- Ti-Co-Al compound TiCoAl₂ (R3̄m), (112̄0) facet, d_slab = 8.3 Å: DFT-r2SCAN density of states N(E) averaged over approximately E_F ± 0.2 eV 0.701 states/eV per atom, spin polarisation near the Fermi level -10.08 %, max. atomic spin moment m_s 1.583 μ_B
- Ca-Pd-In compound CaPd₄In₂ (P4₂/mnm): r2SCAN+rVV10 formation enthalpy -0.56 eV per atom
- B5P2As2Sb (Imm2), Ga substituting for B (next to 2 As and 2 Sb), 1 in 25: r2SCAN+D3(BJ) energy of substitution 1.31 eV
- V-Ir-Zn compound V₂Ir₃Zn (P4/mmm), Au_{Zn} defect, 1 of 4 replaced: DFT-HSE06 density of states N(E) averaged over approximately E_F ± 0.4 eV 0.636 states/eV per atom